Simulation summary

At the r2SCAN meta-GGA level, MoPbO2S (P4/mmm) shows an electronic DOS in a window of about ±0.2 eV centered on the Fermi energy of 0.490 states/eV per atom. According to DFT (PBEsol), Ir3Ru4Re (P3m1) ((11-20) in-plane biaxial strain of -2%) has an electronic DOS in a window of about ±0.2 eV centered on the Fermi energy of 0.726 states/eV per atom, an E(ε) − E(0) of 27.33 meV per atom and an avg. in-plane stress (+ = tension) of -16.12 GPa. At the SCAN level, Co2NF (P-4m2) (under an applied pressure of 5 GPa) shows an electronic DOS in a window of about ±0.2 eV centered on the Fermi energy of 0.370 states/eV per atom and an average Fermi velocity of 2.481 10⁵ m/s. At the DFT (PBE) level, RuZrSrBaO6 (Pmmm) shows an electronic DOS in a window of about ±0.2 eV centered on the Fermi energy of 0.237 states/eV per atom, a spin polarization around the Fermi energy of -65.10 % and a largest atomic spin magnetic moment of 1.378 μB. At the r2SCAN meta-GGA level, PtTaS4 (P2/m) shows an electronic DOS in a window of about ±0.2 eV centered on the Fermi energy of 0.581 states/eV per atom. According to SCAN, NaAsTe2 (P4/mbm) (under an applied pressure of 1.5 GPa) has an electronic DOS in a window of about ±0.2 eV centered on the Fermi energy of 0.597 states/eV per atom. According to SCAN, BiPdYb (F-43m) has an electronic DOS in a window of about ±0.2 eV centered on the Fermi energy of 0.727 states/eV per atom and an average Fermi velocity of 4.526 10⁵ m/s. According to r2SCAN meta-GGA, RuZrCa2O6 (P4/mmm) has an electronic DOS in a window of about ±0.2 eV centered on the Fermi energy of 0.203 states/eV per atom, a spin polarization around the Fermi energy of -89.68 % and a largest atomic spin magnetic moment of 1.518 μB. According to vdW-DF2, Nb2AlKO6 (P4/mmm) has an electronic DOS in a window of about ±0.2 eV centered on the Fermi energy of 0.210 states/eV per atom. At the DFT (PBE) level, MnP-type nickel monosilicide (under an applied pressure of 2.5 GPa) shows an electronic DOS in a window of about ±0.2 eV centered on the Fermi energy of 0.280 states/eV per atom. At the r2SCAN meta-GGA level, ordered SrGa1.5Al2.5 (P2) (under an applied pressure of 3 GPa) shows an electronic DOS in a window of about ±0.2 eV centered on the Fermi energy of 0.209 states/eV per atom. At the vdW-DF-C09 level, NbMoO5 (Amm2) shows an electronic DOS in a window of about ±0.2 eV centered on the Fermi energy of 0.342 states/eV per atom, a spin polarization around the Fermi energy of -1.39 % and a largest atomic spin magnetic moment of 0.250 μB.